DFT results

## Ca2Mg3InZn6 (I4mm)
PET-OMAD-S (machine-learned potential) results
highest zone-centre vibration of the computed cell: 236.6 cm⁻¹

## Ca2MgTeO6 (C2/m)
r2SCAN+D3(BJ)-ATM results
highest zone-centre vibration of the computed cell: 773.9 cm⁻¹

## NbWAl (Imma)
MACE-MPA-0 (machine-learned potential) results
highest zone-centre vibration of the computed cell: 402.3 cm⁻¹

## Rb2CuAgZn2Se4 (C2/m)
DFT-r2SCAN results
highest zone-centre vibration of the computed cell: 310.5 cm⁻¹

## BaCaMo2O8 (I-4)
DFT-r2SCAN results
highest zone-centre vibration of the computed cell: 907.1 cm⁻¹
energy of mixing from BaMoO4 and CaMoO4 in the I41/a structure: 35.13 meV/atom

## KSe (dipotassium diselenide) (P6_3/mmc)
DFT-PBEsol results
highest zone-centre vibration of the computed cell: 252.4 cm⁻¹

## ordered Sr0.5Ca0.5AuAg (C2/m)
PET-OMat-S (machine-learned potential) results
highest zone-centre vibration of the computed cell: 177.6 cm⁻¹

## rhombohedral NiF3 (R-3c)
HSEsol results
remark: doubtful: the cell's symmetry or starting geometry may have kept it from a lower structure
highest zone-centre vibration of the computed cell: 797.8 cm⁻¹

## ordered Mo0.5W1.5N (Pmm2)
SevenNet-0 (machine-learned potential) results
highest zone-centre vibration of the computed cell: 577.5 cm⁻¹
energy of mixing from Mo2N and W2N in the Pmmn structure: 13.27 meV/atom

## AgBSe2 (I-42d)
PET-OMAD-S (machine-learned potential) results
highest zone-centre vibration of the computed cell: 572.0 cm⁻¹

## Ti3SnO8 (C222)
DFT-HSE06 results
highest zone-centre vibration of the computed cell: 833.8 cm⁻¹
energy of mixing from TiO2 and SnO2 in the I41/amd structure: 21.83 meV/atom

## Sb (antimony) (C2/m)
optB88-vdW results
highest zone-centre vibration of the computed cell: 157.6 cm⁻¹

## Sr3Mg2CoO6 (C2)
DFT-PBEsol results
highest zone-centre vibration of the computed cell: 647.6 cm⁻¹
largest spin moment on one atom: 2.259 μB
energy of mixing from SrMgO2 and SrCoO2 in the P3121 structure: 22.33 meV/atom

## ordered CsBr0.75I0.25 (Cmmm)
DFT-r2SCAN results
highest zone-centre vibration of the computed cell: 79.79 cm⁻¹

## AlBAs2 (Pmn2_1)
DFT-PBEsol results
highest zone-centre vibration of the computed cell: 607.1 cm⁻¹

## ScAsS4 (P-1)
r2SCAN+D3(BJ) results
highest zone-centre vibration of the computed cell: 455.7 cm⁻¹